Computed values

According to ensemble Monte Carlo (on r2SCAN's valleys corrected by HSE06), CdSb-type ZnAs (remark: with couplings borrowed from higher states) has an electron drift velocity at 20 kV/cm of 0.753 10⁷ cm/s.
At the ensemble Monte Carlo (on r2SCAN's valleys corrected by HSE06) level, GaSiTe [#166] (remark: with couplings borrowed from higher states) shows an electron drift velocity at 20 kV/cm of 0.476 10⁷ cm/s.